Computed values

orthorhombic W2TaB(010) surface (Cmcm); r2SCAN meta-GGA; work function: 4.54 eV
hexagonal Zn2Mo (P63/mmc); DFT (PBEsol); net moment: 0.00 μB per atom